According to rigid-ion Morse (force field), GeSi₂O₆ in C222, no. 21 (+2.4% biaxial strain parallel to (100)) has a volume per atom of 15.2 Å³/atom.
According to DFT (PBEsol), LaHfNO₂ in I2₁2₁2₁, no. 24 has a volume per atom of 13.6 Å³/atom.
According to DFT (PBEsol), WMoO₆ in Pmm2, no. 25 (remark: doubtful: it includes the strain energy of another functional's geometry) has an E_form of -2.06 eV/atom.
According to rev-vdW-DF2, Mo₂Sn₃S₁₀ in C2/m, no. 12 (-2.4% uniaxial deformation along [010]) has a lattice constant a of 22.21 Å, a b of 3.395 Å, a c-axis length of 8.579 Å, a density of 4.561 g/cm3, an average nearest-neighbor distance ⟨dNN⟩ of 2.498 Å and a minimum first-shell distance around Sn of 2.536 Å.
At the DFT (LDA) level, La₃TiAl₂O₉ in Cmmm, no. 65 (remark: doubtful: it includes the strain energy of another functional's geometry) shows an E_form of -3.62 eV/atom.
At the PET-MAD-S 1.6 (machine-learned potential) level, HfTi₇Si₈ in Pm, no. 6 (-1.6% uniaxial deformation along [100]) shows a ΔE vs. the undeformed cell of 3.331 meV atom⁻¹ and a σ (uniaxial, tension positive) of -4.433 GPa.
At the HSE06@PBE level, Cs₅SeCl₃ in P6̄2m, no. 189 shows a computed minimum direct energy gap of 1.860 eV.
According to DFT (r2SCAN), PtNi₃Si₂ in P3̄m1, no. 164 (remark: doubtful: it includes the strain energy of another functional's geometry) has an E_form of -0.49 eV/atom.
According to r2SCAN+D3(BJ), SnPtS₄ in P3m1, no. 156 (+1.6% biaxial strain parallel to (0001)) has an εs of 13.5.
According to LAK, YLu2ScO6 in R3 has a computed energy band gap of 4.65 eV.
At the hybrid DFT (HSE06) level, Al₂CS in P3m1, no. 156 shows a computed minimum direct energy gap of 3.228 eV.
According to hybrid DFT (HSE06), SiGe in Cm has a computed energy band gap of 1.01 eV. In the lab, Si0.5Ge0.5 (alloy, amorphous) shows an optical gap of 1.43 eV (film, hydrogenated a-Si,Ge:H, about 50 at.% Ge, magnetron sputtered, Tauc plot).